First-principles data

BaLi₂HfSe₄ (space group I4̄2m)
functional: PET-OMAD-S (machine-learned potential)
K0: 33 GPa

PtSbSe (space group P3m1)
functional: PET-OMAD-S (machine-learned potential)
K0: 70 GPa

WPt6Ti5 (space group Cmmm)
functional: DFT-PBEsol
K0: 233 GPa

tetragonal yttrium disilicide
functional: DFT-r2SCAN
K0: 92 GPa

La3LuBiSb3 (space group Amm2)
functional: PET-OMat-S (machine-learned potential)
K0: 51 GPa

L12 Ni3Sn (space group Pm-3m)
functional: DFT-PBEsol
K0: 189 GPa

Sc₂PBi (space group P6₃/mmc)
functional: DFT-r2SCAN
K0: 80 GPa

LaNb2Al4 (space group I4/mmm)
functional: DFT-r2SCAN
K0: 105 GPa